Computed values

| Compound | System | Method | Remark | Result |
|---|---|---|---|---|
| the gas-phase ligand exchange Ni(EtCp)2 + AlCl3 → Ni(EtCp)Cl + Al(EtCp)Cl2 | - | r²SCAN-D4//ωB97X-D3(BJ) | not checked against measurements | ΔH_TS (T = 298 K, triplet, step 1/2, rel. to separated reactants) -40.4 kJ/mol |
| the gas-phase ligand exchange WOF4 + In(CH3)3 → WO(CH3)F3 + In(CH3)2F | - | ωB97M-V//ωB97X-D3(BJ) | not checked against measurements | enthalpy of the singlet transition state for step 2 of 2 relative to the separated reactants at 298 K 9.4 kJ/mol |
| gas-phase ligand exchange CoCp2 + Al(CH3)3 → Co(CH3)Cp + Al(CH3)2Cp | - | r²SCAN-D4//ωB97X-D3(BJ) | not checked against measurements | relative enthalpy of the transition state at 298 K, quartet path, step 1/2, versus separated reactants 53.7 kJ/mol |
| gas-phase ligand exchange MoCp2Cl2 + AlH3 → MoHCpCl2 + AlH2Cp | - | ωB97M-V//ωB97X-D3(BJ) | not checked against measurements; a lower saddle may exist | ΔH_TS (T = 298 K, triplet, step 2/2, rel. to separated reactants) 13.1 kJ/mol |
| the gas-phase ligand exchange Nb((CH3)3CN)(N(CH3)2)3 + BCl3 → Nb((CH3)3CN)(N(CH3)2)2Cl + BCl2N(CH3)2 | - | PBE0-D3(BJ)//ωB97X-D3(BJ) | not checked against measurements | enthalpy of the singlet transition state for step 2 of 2 relative to the separated reactants at 298 K -142.8 kJ/mol |
| the gas-phase ligand exchange WH(O)2Cl + AlH3 → WH2(O)2 + AlH2Cl | - | ωB97M-V//ωB97X-D3(BJ) | not checked against measurements | enthalpy of the singlet transition state for step 2 of 2 relative to the separated reactants at 298 K -127.8 kJ/mol |
| reaction of Ir(C5H7O2)(cod) with BCl3 in the gas phase to give Ir(cod)Cl and BCl2OC(CH3)(CHC(CH3)(O)) | acac: acetylacetonate, cod: 1,5-cyclooctadiene | PBE0-D3(BJ)//ωB97X-D3(BJ) | not checked against measurements | enthalpy of the singlet transition state for step 1 of 2 relative to the separated reactants at 298 K 1.0 kJ/mol |
| the gas-phase ligand exchange Cu(acac)2 + Al(C2H5)3 → Cu(C2H5)(acac) + Al(C2H5)2(acac) | acac: acetylacetonate | PW6B95-D3(BJ)//ωB97X-D3(BJ) | not checked against measurements; a far lower saddle may exist | relative enthalpy of the transition state at 298 K, doublet path, step 2/2, versus separated reactants -82.6 kJ/mol |
| gas-phase ligand exchange between Mo(N(CH3)2)4 and SiH2I2 giving Mo(N(CH3)2)3I and SiH2IN(CH3)2 | - | ωB97M-V//ωB97X-D3(BJ) | not checked against measurements; part of the path wasn't followed, so the barrier may be higher; one step's saddle wasn't found in DFT | enthalpy of the singlet transition state for step 2 of 2 relative to the separated reactants at 298 K 7.5 kJ/mol |
| the gas-phase insertion WF6 + GeH2 → W(GeH2F)F5 | - | ωB97M-V//ωB97X-D3(BJ) | this method missed its lab check on activation energies | enthalpy of the singlet transition state for step 1 of 2 relative to the separated reactants at 298 K 18.2 kJ/mol |
| gas-phase ligand exchange Rh(MeCp)(chd) + Al(CH3)3 → Rh(CH3)(chd) + Al(MeCp)(CH3)2 | chd: 1,3-cyclohexadiene | ωB97M-V//ωB97X-D3(BJ) | not checked against measurements | enthalpy of the singlet transition state for step 1 of 2 relative to the separated reactants at 298 K 58.8 kJ/mol |
| ligand-exchange pathway from Mo(CH2CHCH2)4 + BH3 to MoH(CH2CHCH2)3 + BH2CH2CHCH2 in the gas phase | - | r²SCAN-D4//ωB97X-D3(BJ) | not checked against measurements | enthalpy of the singlet transition state for step 1 of 2 relative to the separated reactants at 298 K 37.2 kJ/mol |
| gas-phase ligand exchange Mo(CH2CHCH2)Cp(CO)2 + BCl3 → MoCpCl(CO)2 + BCl2CH2CHCH2 | - | r²SCAN-D4//ωB97X-D3(BJ) | not checked against measurements | enthalpy of the singlet transition state for step 2 of 2 relative to the separated reactants at 298 K 41.4 kJ/mol |
| the gas-phase ligand exchange WH2(O)F2 + BH3 → WH3(O)F + BH2F | - | PBE0-D3(BJ)//ωB97X-D3(BJ) | not checked against measurements | enthalpy of the singlet transition state for step 2 of 2 relative to the separated reactants at 298 K -102.1 kJ/mol |
| gas-phase ligand exchange Ir(acac)(cod) + AlI3 → Ir(cod)I + Al(acac)I2 | acac: acetylacetonate, cod: 1,5-cyclooctadiene | PBE0-D3(BJ)//ωB97X-D3(BJ) | not checked against measurements | enthalpy of the singlet transition state for step 2 of 2 relative to the separated reactants at 298 K -124.0 kJ/mol |
| the gas-phase ligand exchange Rh(C2H4)2(acac) + SiH3N(CH3)2 → Rh(N(CH3)2)(C2H4)2 + SiH3OC(CH3)(CHC(CH3)(O)) | acac: acetylacetonate | r²SCAN-D4//ωB97X-D3(BJ) | not checked against measurements | enthalpy of the singlet transition state for step 1 of 2 relative to the separated reactants at 298 K 55.2 kJ/mol |
| gas-phase oxidative addition of SiHCl3 to RhCl(CO) to form RhH(SiCl3)Cl(CO) | - | PW6B95-D3(BJ)//ωB97X-D3(BJ) | the same calculation in ωB97M-V missed its lab check on activation energies | ΔH_TS (T = 298 K, triplet, step 2/2, rel. to separated reactants) 52.4 kJ/mol |
| gas-phase reaction Cu(acac)2 + SiCl4 → Cu(acac)Cl + SiCl3OC(CH3)(CHC(CH3)(O)) | acac: acetylacetonate | PBE0-D3(BJ)//ωB97X-D3(BJ) | not checked against measurements | relative enthalpy of the transition state at 298 K, doublet path, step 2/2, versus separated reactants 29.3 kJ/mol |
| gas-phase protolysis Ti(CH3)2Cp2 + HI → Ti(CH3)Cp2I + CH4 | - | r²SCAN-D4//ωB97X-D3(BJ) | the same calculation in ωB97M-V missed its lab check on activation energies | enthalpy of the singlet transition state for step 1 of 2 relative to the separated reactants at 298 K -10.3 kJ/mol |
| gas-phase reaction Ta(NH2)Br4 + NH3 → Ta(NH2)2Br3 + HBr | - | PW6B95-D3(BJ)//ωB97X-D3(BJ) | the same calculation in ωB97M-V missed its lab check on activation energies | enthalpy of the singlet transition state for step 1 of 2 relative to the separated reactants at 298 K 28.7 kJ/mol |
| the gas-phase ligand exchange ReF6 + AlH(CH3)2 → ReHF5 + Al(CH3)2F | - | PW6B95-D3(BJ)//ωB97X-D3(BJ) | not checked against measurements; strong spin-orbit coupling is left out | relative enthalpy of the transition state at 298 K, doublet path, step 1/2, versus separated reactants -15.5 kJ/mol |
| the gas-phase ligand exchange MoO2Br2 + TiCl4 → MoO2BrCl + TiBrCl3 | - | PBE0-D3(BJ)//ωB97X-D3(BJ) | not checked against measurements; a lower saddle may exist | enthalpy of the singlet transition state for step 2 of 2 relative to the separated reactants at 298 K 24.1 kJ/mol |
| ligand-exchange pathway from ReF6 + AlI3 to ReF5I + AlFI2 in the gas phase | - | PBE0-D3(BJ)//ωB97X-D3(BJ) | not checked against measurements; strong spin-orbit coupling is left out | relative enthalpy of the transition state at 298 K, doublet path, step 2/2, versus separated reactants -14.1 kJ/mol |
| ligand-exchange pathway from HfF4 + BCl3 to HfClF3 + BCl2F in the gas phase | - | PW6B95-D3(BJ)//ωB97X-D3(BJ) | not checked against measurements | enthalpy of the singlet transition state for step 1 of 2 relative to the separated reactants at 298 K -10.0 kJ/mol |
| the gas-phase ligand exchange Ru(CH2CHCH2)2(cod) + AlCl3 → Ru(CH2CHCH2)(cod)Cl + Al(CH2CHCH2)Cl2 | cod: 1,5-cyclooctadiene | r²SCAN-D4//ωB97X-D3(BJ) | not checked against measurements | enthalpy of the singlet transition state for step 1 of 2 relative to the separated reactants at 298 K 5.6 kJ/mol |
| protonolysis reaction HfI4 + (CH3)2NNH2 → Hf(CH3N(CH3)NH)I3 + HI in the gas phase | - | r²SCAN-D4//ωB97X-D3(BJ) | the same calculation in ωB97M-V missed its lab check on activation energies | enthalpy of the singlet transition state for step 1 of 2 relative to the separated reactants at 298 K -1.0 kJ/mol |
| ligand-exchange pathway from WO(CH3)Cl3 + Al(CH3)3 to WO(CH3)2Cl2 + Al(CH3)2Cl in the gas phase | - | r²SCAN-D4//ωB97X-D3(BJ) | not checked against measurements; DFT didn't confirm the whole path | enthalpy of the singlet transition state for step 2 of 2 relative to the separated reactants at 298 K -24.8 kJ/mol |
| the gas-phase protolysis Ta(NH2)I4 + NH3 → Ta(NH2)2I3 + HI | - | ωB97M-V//ωB97X-D3(BJ) | this method missed its lab check on activation energies | enthalpy of the singlet transition state for step 2 of 2 relative to the separated reactants at 298 K 17.8 kJ/mol |
| gas-phase oxidative addition of HBr to W(CO)5 to form WHBr(CO)5 | - | r²SCAN-D4//ωB97X-D3(BJ) | the same calculation in ωB97M-V missed its lab check on activation energies; part of the path wasn't followed, so the barrier may be higher | enthalpy of the singlet transition state for step 2 of 2 relative to the separated reactants at 298 K -56.8 kJ/mol |